DFT results

r2SCAN gives a two-dimensional structure of TaMoTeSe₃ a ΔEf of -0.69 eV/atom.
rev-vdW-DF2 gives palladium(II) bromide (space group R3̄m) a ΔEf of -0.38 eV/atom. As measured, PdBr2 (P21/c) has a formation enthalpy of -104.2 kJ/mol, or -0.36 eV/atom (298 K).
PBE+D3 predicts that indium nitride (space group F4̄3m) (remark: doubtful: it includes the strain energy of another functional's geometry) has a ΔEf of 0.04 eV/atom. Experiment gives InN (P63mc) a formation enthalpy of -4.2 kcal/mol (298 K).
PBEsol gives Pd₅PtGe₃ (space group Amm2) a ΔEf of -0.56 eV/atom.
optB88-vdW predicts that MgCd₂Ag₃ (space group P3̄m1) (remark: doubtful: it includes the strain energy of another functional's geometry) has a ΔEf of -0.15 eV/atom.
PBE+D3(BJ) predicts that bridgmanite (magnesium metasilicate) (space group Pnma) (remark: doubtful: it includes the strain energy of another functional's geometry) has a ΔEf of -2.75 eV/atom. As measured, it has a formation enthalpy of -1445.1 kJ/mol (perovskite, 298.15 K).
revPBE predicts that Fe6AsP2 (space group P-6) (remark: doubtful: it includes the strain energy of another functional's geometry) has a ΔEf of -0.29 eV/atom.
PBEsol gives fluorite-type nickel disilicide a ΔEf of -0.44 eV/atom. Experimentally, it has a formation enthalpy of -86.5 kJ/mol (298 K).
PBE gives Ba₂LaTaO₆ (space group C2/m) a ΔEf of -3.22 eV/atom.
TPSS predicts that W₄Co₄B₂AsP (space group Pm) (remark: doubtful: it includes the strain energy of another functional's geometry) has a ΔEf of -0.31 eV/atom.
LDA predicts that a two-dimensional structure of Ge₄SSe₃ (space group Pmc2₁) (number of layers: 1) has a ΔEf of -0.13 eV/atom.
optB88-vdW predicts that La₂Ni₅Cu₅ (space group Amm2) (remark: doubtful: it includes the strain energy of another functional's geometry) has a ΔEf of -0.29 eV/atom.
PBEsol gives Rb₂AgInBr₃Cl₃ (space group Fmm2) a ΔEf of -1.31 eV/atom.
PBE predicts that TiGeSi (space group F222) has a ΔEf of -0.46 eV/atom.
PBE+D3(BJ) predicts that Hf2ZrS2Se4 (space group Cm) has a ΔEf of -1.45 eV/atom.
SevenNet-0 (machine-learned potential) gives SrCaSTe (space group R3m) a ΔEf of -1.89 eV/atom.